Calculated properties

According to MACE-MPA-0 (machine-learned potential), trigonal InGa2AsSb2 in P3m1 ((10-10) biaxial strain, ε = -4.5%) has a lowest zone-center optical phonon frequency (negative if imaginary) of 32.18 1/cm.